Ba<sub>2</sub>Au<sub>2</sub>Sn(100) surface [Immm], d<sub>slab</sub> = 9.5 Å by r²SCAN+D3(BJ) => surface energy 0.7 J/m2